Simulation summary

cubic HfO₂ [Fm-3m]; revPBE; ΔE (vs. P21/c phase): 101.6 meV/atom